- GaF3(01-12) with one added GaF3 unit, reaction Ga* + 3 F* + HBr(g) → GaF2Br(g) + HF(g) at the added Ga atom (originally bonded to 6 F), 2.01 nm² cell: HSE06-D3(BJ)//r2SCAN+rVV10 (remark: r2SCAN+rVV10 missed its lab check on which materials etch) ΔE_rxn per atom removed (overall reaction) 1.85 eV
- hydroxylated α-Al2O3(0001) (15.3 bridging OH nm⁻²), reaction O-H* + O-Ta(NtBu)(NEt2)2* → (O)2Ta(NtBu)(NEt2)* + HNEt2 (later ligand exchange; following O-H* + Ta(NtBu)(NEt2)3 → O-Ta(NtBu)(NEt2)2* + HNEt2; the grafted Ta is bonded to one O and two OH of the surface), 1.37 nm² cell: rev-vdW-DF2//r2SCAN+rVV10 (remark: r2SCAN+rVV10 missed its lab check on barriers) activation barrier from the start of the path 0.07 eV, E(TS) − E(adsorbed products) 0.03 eV